Simulation summary

formula, symmetry, system, theory, remark, result, measured
MnS₂ (manganese disulfide), Fd3̄m, lattice fixed to that of TiS₂, DFT-PBEsol, -, DOS near EF (about ±0.4 eV) 0.335 states/eV per atom; spin polarization ratio near the Fermi energy -17.37 %; maximum site-projected spin moment 2.857 μ_B, "unstrained MnS2 (pyrite, Pa-3): ordered moment 5 μB (for Mn)"
PbSnGe₃Si, Cm, Cm atomic arrangement with 71% mixed pairs, DFT-PBEsol, doubtful: it relaxed to a cell whose proportions differ from the given one's by over 8%, volume per atom 27 Å^3/atom, -